Calculated properties

When OsO2 (space group P42/mnm) is calculated with r2SCAN meta-GGA (remark: doubtful: it includes the strain energy of another functional's geometry), the enthalpy of formation is -1.02 eV per atom. In the lab, it shows a formation enthalpy of -70.4 kcal/mol, or -1.02 eV/atom (298 K).

We ran DFT (PBEsol) on Ni3N (space group P6322) and found that its enthalpy of formation is -0.05 eV per atom.

When Zr2TaSbN4 (space group P-6m2) is calculated with MACE-MPA-0 (machine-learned potential), the enthalpy of formation is -0.85 eV per atom.

When L12 ScGa3 (space group Pm-3m) is calculated with DFT (PBE), the enthalpy of formation is -0.50 eV per atom.

When YPt2Sn (space group Fm-3m) is calculated with optB88-vdW, the enthalpy of formation is -0.85 eV per atom.

When PbZnS2 (space group P-4m2) is calculated with DFT (PBEsol), the enthalpy of formation is -0.46 eV per atom.

We ran DFT (PBEsol) on Ca2NH (space group R-3m) and found that its enthalpy of formation is -0.90 eV per atom.

We ran PBE+D3(BJ) on LaMg2Ge2 (space group P-3m1) (remark: doubtful: it includes the strain energy of another functional's geometry) and found that its enthalpy of formation is -0.49 eV per atom.

When CdPb3F8 (space group Pm-3m) is calculated with DFT (PBEsol), the enthalpy of formation is -2.30 eV per atom.

When GaAlN2 (space group R-3m) is calculated with DFT (PBEsol), the enthalpy of formation is -0.76 eV per atom.

We ran DFT-LDA on inverse perovskite Sc3InN and found that its enthalpy of formation is -1.37 eV per atom.

We ran DFT (PBE) on NiCuSn2 (space group P-3m1) and found that its enthalpy of formation is -0.15 eV per atom.

When δ-Pd2Al3 is calculated with DFT (PBEsol), the enthalpy of formation is -0.79 eV per atom.

We ran DFT-LDA on SiGe (space group P-6m2) and found that its enthalpy of formation is 0.03 eV per atom.

When ZrSc2B6 (space group R-3m) is calculated with PET-OMAD-S (machine-learned potential), the enthalpy of formation is -0.97 eV per atom.

We ran r2SCAN meta-GGA on Hf2TiCN2 (space group P-3m1) and found that its enthalpy of formation is -1.65 eV per atom.

When TaNbGe (space group P3m1) is calculated with DFT (PBEsol), the enthalpy of formation is 0.01 eV per atom.

When ScGaAl2N4 (space group P4mm) is calculated with DFT (PBEsol), the enthalpy of formation is -1.19 eV per atom.

When CsAu3Te2 (space group P-3m1) is calculated with WC (remark: doubtful: it includes the strain energy of another functional's geometry), the enthalpy of formation is -0.31 eV per atom.

When BiScAl2N4 (space group R-3m) is calculated with DFT (PBEsol), the enthalpy of formation is -0.84 eV per atom.

We ran DFT (PBEsol) on SrCdSi (space group P-6m2) and found that its enthalpy of formation is -0.35 eV per atom.

We ran WC on Hf2ZrTiN4 (space group I-4m2) and found that its enthalpy of formation is -2.16 eV per atom.

We ran r2SCAN meta-GGA on CsYTe2 (space group R-3m) (remark: doubtful: it includes the strain energy of another functional's geometry) and found that its enthalpy of formation is -1.67 eV per atom.

We ran DFT (PBEsol) on BeO (space group P42/mnm) and found that its enthalpy of formation is -2.83 eV per atom. In experiments on BeO (bromellite, P63mc), the formation enthalpy is -145.7 kcal/mol.

When wurtzite CuI is calculated with revTPSS (remark: doubtful: it includes the strain energy of another functional's geometry), the enthalpy of formation is -0.06 eV per atom. When CuI (F-43m) is measured, the formation enthalpy is -67.8 kJ/mol (298.15 K).

When AuCuSn2 (space group P-3m1) is calculated with MACE-MPA-0 (machine-learned potential), the enthalpy of formation is -0.12 eV per atom.

We ran revPBE on VMo2B6 (space group R-3m) (remark: doubtful: it includes the strain energy of another functional's geometry) and found that its enthalpy of formation is -0.45 eV per atom.

We ran DFT (PBEsol) on ScYAlN3 (space group P3m1) and found that its enthalpy of formation is -1.63 eV per atom.

When Hf3ZrN4 (space group Pm-3m) is calculated with DFT-LDA (remark: doubtful: it includes the strain energy of another functional's geometry), the enthalpy of formation is -2.16 eV per atom.

When cubic CdTe is calculated with DFT (PBE), the enthalpy of formation is -0.46 eV per atom. When it is measured, the formation enthalpy is -23.5 kcal/mol (298 K).

When ZrSiO4 (space group I41/amd) is calculated with r2SCAN meta-GGA (remark: doubtful: it includes the strain energy of another functional's geometry), the enthalpy of formation is -3.47 eV per atom. Experimentally, it has a formation enthalpy of -2033.4 kJ/mol, or -3.5125 eV/atom (zircon).

We ran PBE+D3 on AuZn2 (space group Fm-3m) and found that its enthalpy of formation is -0.15 eV per atom.